crystal  case  functional  remark  core-level Hf 4f7/2 binding-energy shift (relative to the substrate's own line) [eV]
bare monoclinic HfO2(-111)  surface Hf atom (bonded to 6 O, and to N of the adsorbate; 1.4 Å below the adsorbate-free surface's top heavy atom; one of 2 alike) beside intact adsorbed benzotriazole, coverage 0.76 per nm²  PBEsol ΔSCF on r²SCAN+rVV10 geometries  its lab check passed, but had no case like this; at best metastable, as a reacted form is lower; less sure for a transition metal in a compound  0.11